DFT results

Q: What does r²SCAN give for Ge3Sb2SeTe5 [Cm, #8] (remark: doubtful)?
A: The DOS near EF (about ±0.4 eV) is 0.228 states/eV per atom.

Q: What does r²SCAN give for TiVSi4 [C2/m]?
A: The DOS near EF (about ±0.4 eV) is 0.418 states/eV per atom.

Q: What does r2SCAN+D3(BJ) give for a neutral native yttrium interstitial in YRu6As4 [P-6m2, #187] (33 atoms per supercell) (remark: doubtful: the average over energy may be far from the value at the Fermi level itself, and can even change the other way)?
A: The DOS near EF (about ±0.4 eV) is 0.457 states/eV per atom.

Task: estimate the GGA-PBEsol result for a neutral V-on-Au antisite in V2NiAu [P4/mmm] (32-atom cell).
Answer: DOS near EF (about ±0.4 eV) 1.096 states/eV per atom

Task: estimate the GGA-PBEsol result for fluorite-type PtAl2 [Fm-3m].
Answer: DOS near EF (about ±0.4 eV) 0.389 states/eV per atom

Task: estimate the MGGAC result for Ti4Ni3 [R-3, #148].
Answer: DOS near EF (about ±0.4 eV) 1.204 states/eV per atom

Task: estimate the GGA-PBEsol result for hexagonal BaFeO3.
Answer: DOS near EF (about ±0.4 eV) 0.258 states/eV per atom, spin polarisation near the Fermi level -55.91 % and maximum atom-resolved spin moment 3.419 μ_B

Q: What does HISS give for PtPdAgAl [P4mm, #99]?
A: The DOS near EF (about ±0.4 eV) is 0.213 states/eV per atom.